{"formula": "GaP", "case": "defect pair of a vacancy on the Ga sublattice and Cd replacing Ga, charge -2, atom: Ga with 4 P at 2.36 to 2.63 Å, 3.5 Å from the defect", "xc": "r2SCAN", "Ga Bader charge q (ground state) [e]": 0.79, "shift in the QTAIM atomic charge of Ga from its value in the defect-free crystal [e]": -0.01}
{"formula": "GaN", "case": "defect pair of a vacancy on the N sublattice and Cd replacing Ga, net charge 0 e", "xc": "r2SCAN", "remark": "the vacancy's electrons may be shared out unevenly", "average Bader charge of 2 Ga atoms 2.3 Å from the defect center [e]": 1.30, "Q_Ga (Bader, single atom at r = 2.4 Å from the defect centre) [e]": 1.33, "average Bader charge of 3 N atoms 2.7 Å from the defect center [e]": -1.58, "Q_N (Bader, single atom at r = 3.1 Å from the defect centre) [e]": -1.59, "Q_Ga (Bader, single atom at r = 3.1 Å from the defect centre) [e]": 1.61, "average Bader charge of 3 N atoms 3.3 Å from the defect center [e]": -1.60}
{"formula": "zinc-blende GaAs", "sg": "F-43m", "case": "Ga on As's site next to a vacancy of As, charge +1", "xc": "r2SCAN", "Q_Ga (Bader, single atom at r = 1.4 Å from the defect centre) [e]": 0.23, "Q_Ga (Bader, single atom at r = 1.6 Å from the defect centre) [e]": 0.09, "average Bader charge of 2 Ga atoms 3.2 Å from the defect center [e]": 0.61, "average Bader charge of 2 Ga atoms 3.4 Å from the defect center [e]": 0.42, "average Bader charge of 2 As atoms 3.4 Å from the defect center [e]": -0.66, "average Bader charge of 2 As atoms 3.5 Å from the defect center [e]": -0.65}